monoclinic Sr₂VWO₆ [C2/m]
functional: r2SCAN+U
electron density of states mass: 3.7 m_e
effective density of conduction states at 300 K: 1.8e+20 per cm³
distance to the next conduction band of its spin: 0.55 eV
hole mass: 1.6 m_e
hole density of states mass: 6.1 m_e
effective density of valence states at 300 K: 3.7e+20 per cm³